With hybrid DFT (HSE06), we obtain for the (100) facet of TiSi2-type Al$_{2}$Ru (t$_{film}$ = 5.9 Å) (remark: doubtful: it includes the strain energy of another functional's geometry) a surface energy σ of 2.60 J/m².